DFT results

Crystal; Symmetry; Case; Functional; Remark; Result
excess Al atom in BPSG with B:P:Si = 3:2:14; -; net charge 0, mean of per-cell minimum-energy sites; DFT (r2SCAN); "not checked against measurements; the glass is a bond-switching model"; "dissolution energy relative to bulk Al -1.28 eV; solution energy referenced to the isolated Al atom -4.87 eV"
interstitial Ru in amorphous Ta3N5; -; q = +4, EF = Eg/2 above the VBM, average of the lowest-energy sites of all cells; DFT (r2SCAN); "not checked against measurements; a learned potential made the glass; the glass settled further in some cells"; "dissolution energy relative to bulk Ru 0.22 eV; solution energy referenced to the isolated Ru atom -6.05 eV"
diniobium nitride (Nb2N); #162; Ni(Nb) defect; optB86b-vdW on r2SCAN geometries; not checked against measurements; dissolution energy of Ni with elemental bulk Ni and Nb as reference states 2.34 eV
a-BN with sp² hybridization; -; one Cl2 molecule, guest in the most stable position of one cell, its centre 2.63 Å from the nearest atom of the empty glass, nearest guest–host pair Cl–N at 2.40 Å; r2SCAN on r2SCAN+rVV10 geometries; "not checked against measurements; the glass is a bond-switching model; for the intact gas, which may also react with the glass"; solution energy E_sol (gas-phase reference, negative = bound) 1.10 eV
TaC; Fm-3m; Au on Ta's site, rich limits set by the pure elements or spontaneous vacancies, ignoring other compounds; RPBE on r2SCAN geometries; not checked against measurements; "heat of solution of bulk gold at the Ta-rich limit 5.77 eV; heat of solution of bulk gold at the C-rich limit 5.35 eV"
a-AlN; -; one N2 molecule, guest in the most stable position of one cell, its centre 2.27 Å from the nearest atom of the empty glass, nearest guest–host pair N–Al at 2.11 Å; r2SCAN on r2SCAN+rVV10 geometries; "not checked against measurements; a learned potential made the glass; for the intact gas, which may also react with the glass; the gas is partly an ion, which semilocal DFT favours"; solution energy E_sol (gas-phase reference, negative = bound) 3.35 eV
single Mg atom inserted into the a-Si:H network at 10 at.% H; -; net charge 0, mean of per-cell minimum-energy sites; DD-PBE0 on r2SCAN geometries; "not checked against measurements; a learned potential made the glass"; solution energy referenced to the isolated Mg atom -1.86 eV
interstitial Mg atom in a-SiO2 with an OH:Si ratio of 1:6; -; net charge 0, mean of per-cell minimum-energy sites; HSE06 on r2SCAN geometries; "not checked against measurements; the glass is a bond-switching model"; solution energy referenced to the isolated Mg atom -1.97 eV
methyl-terminated OSG (SiCOH) with Me/Si ≈ 0.33 (Si30C10O55H30 cell); -; one Cl2 molecule, guest in the most stable position of one cell, its centre 2.61 Å from the nearest atom of the empty glass, nearest guest–host pair Cl–H at 2.73 Å; PBE0-D3(BJ) on r2SCAN+rVV10 geometries; "not checked against measurements; the glass is a bond-switching model"; solution energy E_sol (gas-phase reference, negative = bound) -0.46 eV
hydrogenated amorphous carbon (a-C:H) with 36% H (modelled as C96H54); -; one Cl2 molecule, at one cell's lowest site, centred 1.66 Å from the nearest atom of the undisturbed glass, closest contact Cl to H 1.93 Å; rev-vdW-DF2 on r2SCAN+rVV10 geometries; "not checked against measurements; the glass is a bond-switching model; for the intact gas, which may also react with the glass"; solution energy E_sol (gas-phase reference, negative = bound) 4.28 eV
an extra Sn atom in amorphous SiO2; -; charge 0, mean over cells' lowest sites; DFT (r2SCAN); "not checked against measurements; a learned potential made the glass"; "dissolution energy relative to bulk Sn 2.48 eV; solution energy referenced to the isolated Sn atom -0.65 eV"
TaTiN2; #141; Cu(Ti) defect, chemically ordered alloy; PBEsol on r2SCAN geometries; not checked against measurements; dissolution energy of Cu with elemental bulk Cu and Ti as reference states 4.32 eV
amorphous SiOCN containing 11 atomic percent hydrogen (modeled as Si40O40N18C10H14); -; one triplet O2 molecule, guest in the most stable position of one cell, its centre 3.26 Å from the nearest atom of the empty glass, nearest guest–host pair O–H at 2.99 Å; r2SCAN+rVV10; "not checked against measurements; the glass is a bond-switching model; the search can miss sites where the gas takes an electron or reacts"; "solution energy E_sol (gas-phase reference, negative = bound) -0.33 eV; zero-point energy correction to the solution energy 0.02 eV"
MoSi2; I4/mmm; Au on Mo's site, rich limits set by the pure elements or spontaneous vacancies, ignoring other compounds; RPBE on r2SCAN geometries; "not checked against measurements; may not be converged with the cell's size"; "heat of solution of bulk gold at the Mo-rich limit 3.82 eV; heat of solution of bulk gold at the Si-rich limit 2.44 eV"
a-SiO2 with OH:Si = 1:6 (Si36O75H6 cell); -; one triplet O2 molecule, most favorable site in one cell, center to nearest glass atom 3 Å before insertion, shortest contact after insertion 2.97 Å for O–O; r2SCAN+rVV10; "not checked against measurements; the glass is a bond-switching model; the search can miss sites where the gas takes an electron or reacts"; "solution energy E_sol (gas-phase reference, negative = bound) -0.32 eV; zero-point energy correction to the solution energy 0.02 eV"
pentatitanium trisilicide (Ti5Si3); #193; Pt(Si) defect, Δμi ≤ 0 and vacancy E_f ≥ 0 as the only bounds on the rich limits, no limits from other compounds; optB86b-vdW on r2SCAN geometries; "not checked against measurements; a lower electronic state may exist"; "heat of solution of bulk platinum at the Ti-rich limit -1.59 eV; heat of solution of bulk platinum at the Si-rich limit 0.48 eV"
hydrogenated amorphous silicon carbonitride (SiCN:H) with 39% H (modelled as Si36N22C28H54); -; one NH3 molecule, at one cell's lowest site, centred 2 Å from the nearest atom of the undisturbed glass, closest contact N to H 1.91 Å; PBE0-D3(BJ) on r2SCAN+rVV10 geometries; "not checked against measurements; the glass is a bond-switching model"; solution energy E_sol (gas-phase reference, negative = bound) -0.61 eV
copper (Cu); #225; Ir(Cu) defect; PBEsol on r2SCAN geometries; not checked against measurements; dissolution energy of Ir, referenced to bulk Ir 0.37 eV
tungsten (W); #229; N(i) defect, most favorable site, N 6-fold coordinated to W, μ_N referenced to NH3 consumed and H2 formed; DFT (r2SCAN); this method missed its lab check on heats of solution; "solution energy without ZPE correction 2.49 eV; dissolution energy including zero-point vibrational energy 2.08 eV"
interstitial In in amorphous Al3O3N; -; q = +2, EF = Eg/2 above the VBM, average of the lowest-energy sites of all cells; HSE06 on r2SCAN geometries; "not checked against measurements; a learned potential made the glass"; solution energy referenced to the isolated In atom -0.16 eV
nickel monosilicide (NiSi); #62; V_Si–P complex, P coordinated by 6 Ni and 2 Si, vacancy formation energy included, P from PH3 releasing H2, removed Si referenced to elemental Si; DFT (r2SCAN); not checked against measurements; "solution energy without ZPE correction 0.18 eV; dissolution energy including zero-point vibrational energy -0.01 eV"
Ta4N5; #87; Co(N) defect, most stable of the symmetry-inequivalent sites, chemical-potential limits from the pure elements or the onset of spontaneous vacancies, other compounds neglected; optB86b-vdW on r2SCAN geometries; not checked against measurements; "heat of solution of bulk cobalt at the Ta-rich limit 1.04 eV; heat of solution of bulk cobalt at the N-rich limit 3.08 eV"
hafnium (Hf); #194; N bound to a monovacancy, vacancy creation plus N insertion from a N2 gas reservoir, N–Hf coordination number 5; DFT (r2SCAN); "not checked against measurements; a site further from the vacancy may bind it more"; "solution energy without ZPE correction -1.26 eV; dissolution energy including zero-point vibrational energy -1.25 eV"
zirconium nitride (ZrN); #225; V_N–Cl complex, Cl coordinated by 6 Zr and 12 N, vacancy formation energy included, Cl from HCl releasing H2, removed N referenced to elemental N; DFT (r2SCAN); not checked against measurements; "solution energy without ZPE correction 5.26 eV; dissolution energy including zero-point vibrational energy 5.28 eV"
silver (Ag); #225; F(i) defect, F absorbed from F2 gas into its preferred site, coordinated to 6 Ag; r2SCAN+rVV10 on rescaled r2SCAN geometries; not checked against measurements; "solution energy without ZPE correction -1.26 eV; ΔE_sol (with r2SCAN ZPE correction) -1.24 eV"
densified form of amorphous SiO2; -; one CH4 molecule, guest in the most stable position of one cell, its centre 2.84 Å from the nearest atom of the empty glass, nearest guest–host pair H–O at 2.25 Å; r2SCAN on r2SCAN+rVV10 geometries; "not checked against measurements; the glass is a bond-switching model"; solution energy E_sol (gas-phase reference, negative = bound) 0.44 eV
tantalum (Ta); #229; H(i) defect, H absorbed from H2 gas into its preferred site, coordinated to 4 Ta; DFT (r2SCAN); -; "solution energy without ZPE correction -0.48 eV; dissolution energy including zero-point vibrational energy -0.38 eV"
amorphous carbon-doped silicon oxide (SiCOH) with a methyl/Si molar ratio of two thirds (represented by Si27C18O45H54); -; one H2 molecule, most favorable site in one cell, center to nearest glass atom 2.87 Å before insertion, shortest contact after insertion 2.73 Å for H–H; r2SCAN+rVV10; "not checked against measurements; the glass is a bond-switching model"; "solution energy E_sol (gas-phase reference, negative = bound) -0.11 eV; zero-point energy correction to the solution energy 0.05 eV"
scandium trialuminide (Al3Sc); #221; O(i) defect, most favorable position, O surrounded by 3 Al and 1 Sc atoms, with respect to O in gaseous O2; RPBE on rescaled r2SCAN geometries; not checked against measurements; "solution energy without ZPE correction -2.50 eV; ΔE_sol (with r2SCAN ZPE correction) -2.46 eV"
ruthenium aluminide (RuAl); #221; S(i) defect, most favorable position, S surrounded by 2 Al and 4 Ru atoms, with respect to S in gaseous S2; DFT (r2SCAN); not checked against measurements; "solution energy without ZPE correction 2.19 eV; dissolution energy including zero-point vibrational energy 2.25 eV"
interstitial Cd in amorphous SiO2; -; q = +1, EF = Eg/2 above the VBM, average of the lowest-energy sites of all cells; HSE06 on r2SCAN geometries; "not checked against measurements; a learned potential made the glass"; solution energy referenced to the isolated Cd atom 0.72 eV
titanium monosilicide (TiSi); #62; V_Si–F complex, vacancy creation plus F insertion beside 3 Ti, HF dissociating to supply F and give off H2, removed Si at the pure element's chemical potential; RPBE on rescaled r2SCAN geometries; not checked against measurements; "solution energy without ZPE correction 1.84 eV; ΔE_sol (with r2SCAN ZPE correction) 1.79 eV"